DFT results

According to SevenNet-l3i5 (machine-learned potential), PtNiSi₂ (#26) (+3% biaxial strain in the (100) plane, other dimensions held) has an E(ε) − E(0) of 26.89 meV/atom and an average in-plane stress (tensile positive) of 9.842 GPa.